Ti2Ni4GaAl (P-3m1, No. 164)
functional: r2SCAN
zz component of the Ti electric-field-gradient tensor in its principal axis system: -4.39 ×10²¹ V/m²
quadrupole asymmetry parameter for titanium: 0.00
magnitude of e²qQ/h at the Ti site: 26.2 MHz
Ti NQR frequency ν_NQR (highest line): 5.62 MHz
zz component of the Ga electric-field-gradient tensor in its principal axis system: 12.1 ×10²¹ V/m²
quadrupole asymmetry parameter for gallium: 0.00

RbTl4Br2Cl3 (Immm, No. 71)
functional: r2SCAN+rVV10 shifted to the HSE06 gap
zero-frequency electronic refractive index: 2.03
optical permittivity ε_opt: 4.13
refractive index at a wavelength of 589 nm: 2.12
Δn (long-wavelength limit): 0.026
optical anisotropy Δn (589 nm): 0.037
ν_d: 15

AgSnSe2 (P4/mmm, No. 123)
functional: r2SCAN
ρ × λ (worst axis): 16.1 ×10⁻¹⁶ Ω m²

rock-salt BaSe (Fm-3m)
functional: r2SCAN+rVV10
minimum barium–selenium bond distance d_min: 3.30 Å

C14H14O3S (P-1)
functional: r2SCAN+rVV10
mean net atomic charge of C from Bader analysis: 0.03 e
mean net atomic charge of H from Bader analysis: 0.07 e
mean net atomic charge of O from Bader analysis: -1.32 e
mean net atomic charge of S from Bader analysis: 2.56 e

Pt2AgIn4 (R-3m)
functional: r2SCAN
remark: metallic, and in good metals electrons carry most of the heat
K/G: 4.20
longitudinal sound velocity v_L: 3.26 km s⁻¹
shear sound velocity: 1.39 km s⁻¹
Debye sound velocity v_D: 1.57 km s⁻¹
Debye temperature: 166 K
minimum phonon thermal conductivity: 0.43 W m⁻¹ K⁻¹

CuZn2MnSe4 (I-42m, No. 121)
functional: r2SCAN
ρ × λ (worst axis): 53.3 ×10⁻¹⁶ Ω m²
current spin polarization: 100 %

Na2PuBr5 (Cmcm, No. 63)
functional: r2SCAN+rVV10
density of states effective mass for electrons: 6.8 mₑ
N_C (300 K): 4.5e+20 cm^-3
energy separation to the next conduction band of the same spin: 0.00 eV
spin splitting between the conduction band edges: 1.66 eV
hole DOS effective mass: 17 mₑ
effective density of states in the valence band at 300 K: 1.7e+21 cm^-3